Formula & System & Functional & Remark & Cl–Ga bond length to the surface [Å] & H···A hydrogen-bond length (accepted from O) [Å] & Vertical position with respect to the top non-H surface atom prior to adsorption [Å] \\
\hline
GaN(0001), with OH on three in four of the top Ga atoms and H2O on the rest & Cl atom (bonded to Ga of the surface; accepting an H bond from O) of reacted SiMe3Cl (split into C3H10OSi (with OH from the slab, with no bond to the surface) and Cl (on Ga)), coverage 0.95 per nm² & r2SCAN+rVV10 & the slab has an unscreened polarization field; the surface is metastable, as it has a lower form; other products may be lower & 2.20 & 2.53 & 0.3 \\